Within MACE-MPA-0 (machine-learned potential), InGaB2N4 [P2/m] is found to have a shear modulus (Hill average) of 47.00 GPa, a Young's modulus (Hill average) of 126.0 GPa, a Poisson's ratio (Hill average) of 0.340, a longitudinal speed of sound in a polycrystal of 6.456 km/s, a transverse speed of sound in a polycrystal of 3.177 km/s and an elastic Debye temperature of 468.0 K. Within DFT-PBEsol, WTiZrSi6 [P2] is found to have a volume of 14.4 Å³ per atom. Cd2HgF6 [P-3m1] (-3% biaxial strain in the (0001) plane) was studied in MACE-MPA-0 (machine-learned potential), where its energy relative to the unstrained cell equals 4.704 meV/atom and its mean in-plane stress, positive in tension equals -1.640 GPa. RuZrN2 [R-3m] (+1.5% uniaxial strain along [11-20]) was studied in DFT-PBEsol, where its theoretical smallest direct gap equals 0.722 eV.